r²SCAN with HSE06 band edges predicts that Fe on Mg's site in SrMg2N2 (space group P-3m1) has an emission width at 300 K (hole capture at charge 0) of 0.57 eV. r²SCAN+rVV10 gives a C4H8Li2O8(012) slab (space group P-1) (terminated by CHO2 over LiC2H3O) an outer atoms move out from slab middle (C) of -0.73 Å and an outer atoms move out from slab middle (H) of -0.51 Å. r²SCAN+rVV10 gives an Al2TeSe2(110) slab (space group I41md) (terminated by a half-occupied layer of Se over Al) an empty surface states below conduction bottom of 0.17 eV and a tensile surface stress averaged over directions of -0.1 N/m. r²SCAN+rVV10 with HSE06 band edges gives Sn on the In site (Sn_In) in CdIn4As4Se (space group R3m) (site 3a at 0 0 0.4, in the growth that favours it most) (remark: Its formation energy is below zero at every Fermi level, so either the crystal takes up this defect in bulk, or a competing phase that would limit it isn't listed) a formation energy with Fermi level in mid gap of -0.46 eV.